[r²SCAN+rVV10] otherwise H-passivated Si(001)-2×1 surface with rebonded SB steps, reaction AsCl3(g) → AsCl2* + Cl* (dissociative adsorption) at two neighbouring rebonded atoms at a step's foot (bare Si and bare Si), cell cross-section 4.73 nm² parallel to the surface: ZPE shift of the initial-state adsorption energy (before reaction) = 0.02 eV, ZPE(product) − ZPE(separated reactants) = 0.04 eV